Calculated properties

r²SCAN+U run on Cu3Fe4V6O24 (P-1), (001) surface finished: surface energy = 0.43 J/m²
PBEsol run on rubidium tungsten oxide (RbWO3) (Pm-3m, cubic), (210) surface plane finished: surface energy = 1.08 J/m²